crystal & system & theory & remark & result \\
\hline
As in place of one Si atom 0.6 Å below the Si-terminated C54-TiSi2(111) surface & axes a < b < c & BEEF-vdW on rescaled rev-vdW-DF2 geometries & the same calculation in rev-vdW-DF2 missed its lab check on pure metals; the clean surface is partly reconstructed & substitutional incorporation energy (As source: gaseous AsH$_{3}$ minus 3/2 H$_{2}$, Si sink: crystalline Si) -1.27 eV; E$_{segr}$ from a like site at 4.4 Å depth to this site (negative if exothermic) -0.79 eV \\
Ti in place of one Rh atom 4.3 Å below the Al/Rh-terminated RhAl(110) surface & - & rev-vdW-DF2 & this method missed its lab check on pure metals & E$_{sub}$ (Ti replacing Rh, solid Ti and Rh as references) 2.37 eV \\
substitutional P impurity at a lattice site 3.7 Å beneath the (110) surface of Cu & - & rev-vdW-DF2 & this method missed its lab check on pure metals & substitutional incorporation energy (P source: gaseous PH$_{3}$ minus 3/2 H$_{2}$, Cu sink: crystalline Cu) -0.12 eV \\
single I_Si defect in the first atomic layer of Co/Si-terminated CoSi(100) & I relaxes off the site & r2SCAN+rVV10 on rescaled rev-vdW-DF2 geometries & the same calculation in rev-vdW-DF2 missed its lab check on pure metals; the slab may have a lower magnetic state; the clean slab may be magnetic & I-for-Si substitutional energy with μ(I) = E(HI, gas) − ½E(H$_{2}$, gas) and μ(Si) = E(solid Si) per atom -0.28 eV \\
Cu in place of one Ta atom in the top plane of the Ta(110) surface & - & BEEF-vdW on rescaled rev-vdW-DF2 geometries & the same calculation in rev-vdW-DF2 missed its lab check on pure metals & E$_{sub}$ (Cu replacing Ta, solid Cu and Ta as references) 0.00 eV; E$_{segr}$ from a like site at 4.6 Å depth to this site (negative if exothermic) -0.70 eV \\
Mo-substituted Pt(111) (one host atom replaced in the top layer) & - & BEEF-vdW on rescaled rev-vdW-DF2 geometries & the same calculation in rev-vdW-DF2 missed its lab check on pure metals & E$_{sub}$ (Mo replacing Pt, solid Mo and Pt as references) -0.64 eV; E$_{segr}$ from a like site at 4.6 Å depth to this site (negative if exothermic) 1.02 eV \\
NiAl(110) slab with one H atom substituted at the Ni site 0.2 Å below its Al/Ni-terminated surface & H sits at the side of the vacancy, whose formation is included & r2SCAN+rVV10 on rescaled rev-vdW-DF2 geometries & the same calculation in rev-vdW-DF2 missed its lab check on pure metals & substitution energy (H taken from gaseous ½ H2, Ni returned to ferromagnetic solid Ni) 0.59 eV; E$_{segr}$ from a like site at 4.2 Å depth to this site (negative if exothermic) -0.85 eV \\
substitutional Ni impurity at a lattice site 2.3 Å beneath the (111) surface of Pd & - & RPBE on rescaled rev-vdW-DF2 geometries & the same calculation in rev-vdW-DF2 missed its lab check on pure metals; magnetic, but relaxed without spin & substitution energy relative to bulk Pd and ferromagnetic bulk Ni 0.10 eV \\
Cl in place of one Ta atom 3.3 Å below the Si-terminated TaSi2(10-12) surface & Cl relaxes off the site & BEEF-vdW on rescaled rev-vdW-DF2 geometries & the same calculation in rev-vdW-DF2 missed its lab check on pure metals; a host atom moved far off its site; metastable, as a structure with a displaced host atom lies over 1 eV lower & Cl-for-Ta substitutional energy with μ(Cl) = E(HCl, gas) − ½E(H$_{2}$, gas) and μ(Ta) = E(solid Ta) per atom 5.53 eV; E$_{segr}$ from a like site at 4.2 Å depth to this site (negative if exothermic) -0.40 eV \\
Si-terminated IrSi(011) surface with one Si atom at 2.7 Å depth replaced by Ni & axes b < a < c & r2SCAN+rVV10 on rescaled rev-vdW-DF2 geometries & the same calculation in rev-vdW-DF2 missed its lab check on pure metals & substitution energy relative to bulk Si and ferromagnetic bulk Ni 3.01 eV; E$_{segr}$ from a like site at 4.5 Å depth to this site (negative if exothermic) 0.08 eV \\
stepped Ir(211) slab with one B-for-Ir substitution in its topmost atomic plane & B relaxes off the site & r2SCAN+rVV10 on rescaled rev-vdW-DF2 geometries & the same calculation in rev-vdW-DF2 missed its lab check on pure metals & substitutional incorporation energy (B source: gaseous BH$_{3}$ minus 3/2 H$_{2}$, Ir sink: crystalline Ir) -1.53 eV; E$_{segr}$ from a like site at 4.6 Å depth to this site (negative if exothermic) -2.16 eV \\
S substituting for one Ru atom at a depth of 1.3 Å in Al-terminated RuAl(100) & - & BEEF-vdW on rescaled rev-vdW-DF2 geometries & the same calculation in rev-vdW-DF2 missed its lab check on pure metals; metastable, as the impurity lies over 1 eV lower away from the site & E$_{f}$(S_Ru) referenced to H$_{2}$S(g) − H$_{2}$(g) and solid Ru 2.04 eV; E$_{segr}$ from a like site at 4.3 Å depth to this site (negative if exothermic) 0.34 eV \\
S in place of one Ni atom in the top plane of the ferromagnetic Ni(111) surface & - & BEEF-vdW on rescaled rev-vdW-DF2 geometries & the same calculation in rev-vdW-DF2 missed its lab check on pure metals & reaction energy for replacing one Ni with S, consuming H$_{2}$S(g) and forming H$_{2}$(g) and ferromagnetic Ni(s) -0.84 eV; E$_{segr}$ from a like site at 4.0 Å depth to this site (negative if exothermic) -1.43 eV \\
P in place of one Si atom 5.1 Å below the Si/Ti-terminated Ti5Si3(0001) surface & - & BEEF-vdW on rescaled rev-vdW-DF2 geometries & the same calculation in rev-vdW-DF2 missed its lab check on pure metals & substitutional incorporation energy (P source: gaseous PH$_{3}$ minus 3/2 H$_{2}$, Si sink: crystalline Si) -1.12 eV \\
Mg in place of one Al atom 4.0 Å below the Al-terminated Al3Ti(110) surface & - & BEEF-vdW on rescaled rev-vdW-DF2 geometries & the same calculation in rev-vdW-DF2 missed its lab check on pure metals & E$_{sub}$ (Mg replacing Al, solid Mg and Al as references) 1.05 eV \\
Mg in place of one Si atom 0.5 Å below the Si-terminated tetragonal WSi2(112) surface & - & r2SCAN+rVV10 on rescaled rev-vdW-DF2 geometries & the same calculation in rev-vdW-DF2 missed its lab check on pure metals & E$_{sub}$ (Mg replacing Si, solid Mg and Si as references) -0.15 eV; E$_{segr}$ from a like site at 4.4 Å depth to this site (negative if exothermic) -1.62 eV \\